Computed values

rhombohedral MgScGaO4 (magnesium scandium gallium oxide) (R3m, no. 160), (11-20) surface plane, 4.9 Å thick | DFT-HSE06 | EA: 2.10 eV
tetragonal ordered SrZr0.5Ti0.5O3 (I4/m, no. 87), (100) surface plane, 8.4 Å thick | DFT-PBEsol | EA: 3.13 eV
orthorhombic InI (indium iodide) (Cmcm, no. 63), (100) surface plane, 4.7 Å thick | DFT-PBEsol | EA: 3.55 eV
orthorhombic ordered Si0.5Ge0.5 (Pnma, no. 62), (001) surface plane, 3.4 Å layer with hydrogen surface passivation | HSEsol | EA: 3.18 eV
trigonal ordered CdSe0.5Te0.5 (P3m1, no. 156), (11-20) surface plane, 13.3 Å thick | DFT-PBE | EA: 4.20 eV
PbSO3 (P21/m), (010) surface, 8.1 Å film | HSE06@PBE | EA: 3.13 eV
orthorhombic In2GaSb3 (indium gallium antimonide) (Imm2, no. 44), (010) surface plane, 13.8 Å thick | DFT-HSE06 | EA: 3.96 eV
4H-SnS2, 2D sheet, 1 layer thick | HSE06@PBE | EA: 4.94 eV [experiment: SnS2 (P-3m1): electron affinity 4.16 eV (single crystal, 300 K, slight surface contamination, possible band bending, XPS and IPES)]